First-principles data

Formula; Space group; System; experiment; Method; Remark; E_surf [J/m^2]
CdSiCTe (11-20) surface; R3m, #160; film thickness 7.8 Å; -; r²SCAN; -; 0.45
4H-Ag; P63/mmc; (0001) surface, 16.9 Å film; Ag (Fm-3m): mean surface energy = 1.14 J/m² (crystal-vapour); SCC-DFTB (tight binding); -; 1.07
Mo4Ta (0001) surface; R-3m, #166; film thickness 4.6 Å; -; PET-OMat-S (machine-learned potential); -; 2.80
NbGaO4 (100) surface; C2/m, #12; film thickness 17.9 Å; -; MACE-MPA-0+D3(BJ) (machine-learned potential); -; 1.38
Al3PAs2; I-4m2; (100) surface, 4.0 Å film; -; PBE+D3; doubtful: it includes the strain energy of another functional's geometry; 0.78
RuWN (100) surface; P4/nmm, #129; film thickness 5.7 Å; -; vdW-DF-C09; doubtful: it includes the strain energy of another functional's geometry; 3.07
In4CuAg (100) surface; I422, #97; film thickness 13.7 Å; -; PET-OMAD-S (machine-learned potential); -; 0.68
Ta2HfO6 (10-10) surface; P-3m1, #164; film thickness 9.4 Å; -; GGA-PBE; -; 0.64
ceria (CeO2); -; (111)-oriented surface, film thickness 6.2 Å; CeO2 (Fm-3m): mean surface energy = 0.86 J/m² (surface enthalpy, hydrated surface, averaged over facets, calorimetry on nanoparticles); GGA-PBEsol; -; 0.80
MnS2 (001) surface; Pa-3, #205; film thickness 5.4 Å; -; r²SCAN; doubtful: it includes the strain energy of another functional's geometry; 0.35
ilmenite-type MgGeO3; R-3; (10-11) surface, 8.2 Å film; -; r²SCAN; doubtful: it includes the strain energy of another functional's geometry; 1.88
zinc-blende GaP (110) surface; F-43m, #216; film thickness 5.8 Å; surface energy = 1.9 J/m² (zinc-blende, (110) face); CHGNet 0.3.0+D3(BJ) (machine-learned potential); -; 0.73
Ru2Si (001) surface; Pnma, #62; film thickness 3.7 Å; -; GGA-PBE; doubtful: it includes the strain energy of another functional's geometry; 2.46
maslovite (BiPtTe); -; (001)-oriented surface, film thickness 10.1 Å; -; MACE-MPA-0 (machine-learned potential); -; 0.36
orthorhombic CoMnSi (010) surface; Pnma, #62; film thickness 3.6 Å; -; DFT-LDA; doubtful: it includes the strain energy of another functional's geometry; 2.95
corundum-type In2O3; R-3c; (0001) surface, 9.7 Å film; -; DFT-LDA; -; 1.45
Na3N; P6/mmm; (11-20) surface, 4.4 Å film; -; GGA-PBEsol; -; 0.16
C14 Os2Y (10-10) surface; P6_3/mmc, #194; film thickness 9.1 Å; -; vdW-DF; doubtful: it includes the strain energy of another functional's geometry; 2.16
W2MoSi6; C222; (001) surface, 13.2 Å film; -; PET-OMAD-S (machine-learned potential); -; 1.90
body-centered cubic Sr (001) surface; -; film thickness 21.0 Å; -; GGA-PBEsol; -; 0.40
SnNiCoSi (110) surface; P4mm, #99; film thickness 9.1 Å; -; GGA-PBE; -; 0.76
SnGe4C (11-20) surface; P3m1, #156; film thickness 5.8 Å; -; PET-OMat-S (machine-learned potential); -; 0.18
2H AlCu3 martensite (100) surface; -; film thickness 4.2 Å; -; PBEsol+D3(BJ); doubtful: it includes the strain energy of another functional's geometry; 2.24
orthorhombic Sr2Si (010) surface; -; film thickness 5.2 Å; -; PET-MAD-S 1.6 (machine-learned potential); -; 0.48